Computed values

Calculations on BiSe<sub>3</sub>Y<sub>6</sub> in P2<sub>1</sub>/m, #11 with DFT (r2SCAN) yield a compression modulus of 66 GPa.

With DFT (r2SCAN), we obtain for dilute-limit P incorporation in C<sub>3</sub>Ti<sub>2</sub>V<sub>2</sub> in C2/m, #12 a ΔH<sub>sol</sub>(P on C site) of 0.39 eV, an E<sub>sol</sub>(P_C) at the solubility limit of 2.74 eV and a change in supercell volume on replacing one carbon atom with phosphorus of 10.5 Å³.

Calculations on BiMgS2Br in C2/m with DFT (r2SCAN) yield a compression modulus of 40 GPa.

Calculations on Ca<sub>15</sub>Sb<sub>16</sub>Sr<sub>8</sub>Zn in Cm, #8 (nonmagnetic calculation) with HSEsol yield a ρ<sub>calc</sub> of 3.92 g/cm3.

With HSE06 with spin-orbit coupling where it matters, at 300 K, we obtain for BaPb(BO3)2 in R-3 an electron density-of-states effective mass (HSE06) of 1.03 mₑ.

With DFT-PBEsol, we obtain for the (111) surface of La4Sb3 in I-43d a surface energy γ of 1.01 J/m2.

Calculations on CoLu<sub>12</sub>O<sub>28</sub>Ta<sub>3</sub> in P1, #1 with hybrid DFT (HSE06) yield a computed band gap E<sub>g</sub> of 1.25 eV.

With r2SCAN+rVV10, we obtain for the InSb<sub>2</sub>Se(310) surface in P4/mmm, #123 a surface energy γ of 0.46 J/m2.

Calculations on Al<sub>2</sub>GeLa<sub>2</sub> in Cmcm, #63 with r2SCAN+rVV10 yield a ΔH<sub>f</sub> of -0.73 eV atom⁻¹.

Calculations on Al<sub>2</sub>GeN<sub>4</sub>Zn in Pmn2<sub>1</sub>, #31 (ion: Cu, by: interstitial, directions: 1) with a learned potential (on structures that it relaxed and DFT didn't) yield a MLFF-predicted migration energy E<sub>m</sub> of Cu_i along the easiest route of 0.48 eV.

With DFT (r2SCAN), we obtain for a neutral oxygen-site vacancy in Cu<sub>3</sub>InO<sub>6</sub> in R-3, #148 (O-rich) a defect formation energy of -0.43 eV.

With r2SCAN+rVV10, we obtain for the Se<sub>4</sub>SnSr<sub>2</sub>(100) surface in Ama2, #40 a surface energy γ of 0.52 J/m2.

With DFT (r2SCAN), we obtain for the (311) surface of Sc3Ir5Si2 in P4/mbm a work function φ of 4.34 eV.

Calculations on CoNi<sub>2</sub>Se<sub>4</sub> in C2/m, #12 with DFT (r2SCAN) yield a ΔH<sub>f</sub> of -0.31 eV atom⁻¹.

Calculations on interstitial S in Ti3Cu2 in I4/mmm with DFT (r2SCAN) yield a binding energy (BE) of one additional S atom of 2.55 eV, a ΔV on adding one S atom of 19.0 Å³ and a S-induced change in net cell magnetic moment (one atom added) of 0.40 μB.

With r2SCAN+rVV10, we obtain for CdGeI<sub>4</sub> in C2/m, #12 a computed minimum direct energy gap of 2.40 eV.

With DFT (r2SCAN), we obtain for Mg2HgSe3 in Cmc21 a ΔH<sub>f</sub> of -1.06 eV atom⁻¹.

With r2SCAN+rVV10, we obtain for the Cd<sub>2</sub>KSb<sub>2</sub>(112) surface in P4/nmm, #129 (remark: perhaps lowered by a distortion) a surface energy γ of 0.50 J/m2.

Calculations on the (110) surface of BeCdSi2P4 in I-4 with DFT (r2SCAN) (remark: from the mean of two faces 0.4 eV apart) yield a semilocal ionisation potential IP = E<sub>vac</sub> − E<sub>V</sub> of 5.66 eV and an E<sub>vac</sub> − E<sub>CBM</sub> (semilocal DFT) of 4.04 eV.

With DFT (r2SCAN), we obtain for Zr2Fe3Si in P63/mmc a maximum magnetic moment on an individual atom of 2.23 μB, a saturation magnetisation μ_0M_s of 0.59 T, a magnitude of the spin polarisation P at the Fermi energy of 31 % and a magnetic energy difference ΔE = E<sub>other</sub> − E<sub>FM</sub> (lowest-energy other order) of 9 meV per magnetic atom.

Calculations on a neutral oxygen-site vacancy in CuMnO<sub>3</sub> in P-1, #2 (O-rich) with DFT (r2SCAN) yield a defect formation energy of 2.75 eV.

Calculations on Ga<sub>8</sub>O<sub>48</sub>Se<sub>16</sub>Sr<sub>3</sub>Zn in P1, #1 with hybrid DFT (HSE06) yield a magnetic moment of 0.00 μ_B/atom.

With DFT (r2SCAN), we obtain for the SeZr<sub>5</sub>(10-1) surface in C2/m, #12 a work function φ of 3.53 eV.

Calculations on interstitial B in Ti6N in P-31m with DFT (r2SCAN) yield a binding energy (BE) of one additional B atom of 0.48 eV, a ΔV on adding one B atom of 9.1 Å³ and a B-induced change in net cell magnetic moment (one atom added) of 0.00 μB.